C on O's site in SrAl4O7 (C2/c) (site 8f at 0.19 0.45 0.1) was studied in r2SCAN with HSE06 band edges, where its (+4/+3) CTL above the VBM equals 1.17 eV, its (+4/+3) CTL below the CBM equals 4.38 eV, its (+3/+2) CTL above the VBM equals 1.23 eV, its (+3/+2) CTL below the CBM equals 4.31 eV, its (+2/+1) CTL above the VBM equals 2.33 eV and its (+2/+1) CTL below the CBM equals 3.21 eV.
Within r2SCAN with HSE06 band edges, Cu_Mg in magnesium diselenite (No. 60) (remark: further charges may be stable) is found to have a PL band width W(300 K) for hole capture by the -1 state of 0.54 eV.